First-principles data

Silicon on the aluminum site (13-fold site) in Ti<sub>6</sub>Pt<sub>7</sub>Al<sub>16</sub> (No. 225) (on 1 of 16 sublattice sites) was studied in r2SCAN+SOC, where its energy of substitution equals 1.27 eV. Within r2SCAN+SOC, zinc on the magnesium site (site 1 of 2) in Mg<sub>3</sub>Pt<sub>12</sub>Ag (No. 123) (on 1 of 6 sublattice sites) is found to have an energy of substitution of 1.02 eV. Niobium on the tungsten site (next to 8 V and 6 W) in TaV<sub>2</sub>W<sub>3</sub> (No. 123) (on 1 of 12 sublattice sites) was studied in PBEsol, where its energy of substitution equals 0.25 eV. Tellurium on the selenium site (site 3 of 3) in Nb<sub>2</sub>W<sub>2</sub>S<sub>5</sub>Se<sub>3</sub> (No. 1) (on 1 of 6 sublattice sites) was studied in r2SCAN+SOC (remark: doubtful: it includes the strain energy of another functional's geometry), where its energy of substitution equals 0.83 eV. Bismuth on the scandium site in Sc<sub>2</sub>Zr<sub>3</sub>N<sub>4</sub> (No. 164) (on 1 of 8 sublattice sites) was studied in r2SCAN, where its energy of substitution equals 7.92 eV. Within r2SCAN, Se substituting for S (next to 3 Cu and 1 Ge) in Cu2GeS3 (Imm2) (1 in 15) is found to have an energy of substitution of 0.37 eV. Manganese on the titanium site in Ti<sub>2</sub>MoBi (No. 123) (on 1 of 16 sublattice sites) was studied in PBEsol, where its energy of substitution equals 1.28 eV. Scandium on the tantalum site in Zr<sub>2</sub>TaMoC<sub>4</sub> (No. 1) (on 1 of 4 sublattice sites) was studied in HSE06, where its energy of substitution equals -0.21 eV. Within PBEsol, strontium on the magnesium site in MgVO<sub>2</sub> (No. 12) (on 1 of 8 sublattice sites) is found to have an energy of substitution of 1.56 eV. Within r2SCAN+rVV10, cadmium on the copper site in Cu<sub>2</sub>Cr<sub>3</sub>TaS<sub>8</sub> (No. 10) (on 1 of 4 sublattice sites) (remark: not the ground state) is found to have an energy of substitution of -0.15 eV. Cd substituting for In in RaIn2P2 (P63/mmc) (1 in 12) was studied in PBEsol (remark: doubtful), where its energy of substitution equals 0.62 eV. Within r2SCAN, antimony on the silicon site in TaIrSi (No. 62) (on 1 of 8 sublattice sites) is found to have an energy of substitution of 2.97 eV.